Q: What does r²SCAN give for BiNaGeO4 (space group Pnma)?
A: The calculated E_gap is 3.41 eV.

Task: estimate the HSE06 result for Zn3P2O8 (space group P-1).
Answer: calculated E_gap 5.28 eV

Task: estimate the HSE06 result for PbCs2Br3Cl (space group Immm).
Answer: calculated E_gap 2.90 eV

Task: estimate the HSE06 result for NpLiBr4 (space group Imma).
Answer: calculated E_gap 3.51 eV

Q: What does HSE06 give for Ru3(CO)6Cl6·8H2O (space group P-1)?
A: The calculated E_gap is 2.41 eV.

Task: estimate the r²SCAN+U result for MoYCa2O6 (space group C2/m).
Answer: calculated E_gap 1.30 eV

Q: What does r²SCAN+U give for MoSrKF6 (space group P-31c)?
A: The calculated E_gap is 4.25 eV.

Q: What does HSE06 give for Zn2Ag2F7 (space group Fd-3m)?
A: The calculated E_gap is 0.00 eV.

Task: estimate the HSE06 result for MnNb4Te8 (space group P63/mmc).
Answer: calculated E_gap 0.00 eV

Task: estimate the HSE06 result for Na3CoCO7P (space group P2_1).
Answer: calculated E_gap 4.88 eV

Q: What does HSE06 give for Sr3Mn2UO9 (space group P-3m1)?
A: The calculated E_gap is 0.00 eV.

Task: estimate the HSE06 result for PbAlBaH (space group P3m1).
Answer: calculated E_gap 0.82 eV